[transition-state theory on ωB97M-V//r2SCAN+rVV10] methylated amorphous SiO2 (a model of SiOCH), with 2.8 Si-CH3 and 1.4 OH per nm², reaction O-H* + acetone → O-(acetone·H)*, 1.45 nm² cell, gas at 10 Pa (remark: r2SCAN+rVV10 missed its lab check on sticking probabilities; one patch of a glass that a learned potential made; the product can fall back, so it assumes a further step that takes 1 s; the slab may have a lower form): log₁₀ of the net reaction rate per surface site (s⁻¹) at 150 °C, side reactions ignored = -14.4, log₁₀ of the net reaction rate per surface site (s⁻¹) at 250 °C, side reactions ignored = -11.8, log₁₀ of the net reaction rate per surface site (s⁻¹) at 350 °C, side reactions ignored = -11.5, log₁₀ of the net reaction rate per surface site (s⁻¹) at 450 °C, side reactions ignored = -11.8